Calculations on a (100) slab of tetragonal Sc2InN3 (P4/nmm) (9.6 Å film) with DFT (PBEsol) yield a work function of 3.65 eV. Calculations on an Ag substitutional on W (Ag_W) in 2H-tungsten(IV) sulfide (P63/mmc) (1 in 8) with r2SCAN+D3(BJ) yield a lattice constant a of 3.214 Å, a lattice constant c of 12.33 Å, a mean distance from the doped site to its 6 nearest neighbours of 2.533 Å and a change in volume per atom of 2.343 %. With r2SCAN+rVV10, we obtain for orthorhombic Ta2RuCo2Ni3 (Amm2) a formation energy of -0.26 eV per atom. With optB88-vdW, we obtain for a neutral vanadium-site vacancy (v_V) in hexagonal Ca2VIr3 (P63/mmc) (36-atom cell, from the pure elements) (remark: doubtful: it includes the strain energy of another functional's geometry) a formation energy of 2.75 eV.